Calculated properties

crystal, space group, functional, remark, mixing enthalpy with respect to I-4m2 In2Al3As4Bi and I-4m2 In2Ga3As4Bi [meV atom⁻¹]
Al5As8Bi2GaIn4, C2, HSEsol, doubtful: it includes the strain energy of another functional's geometry, -1.855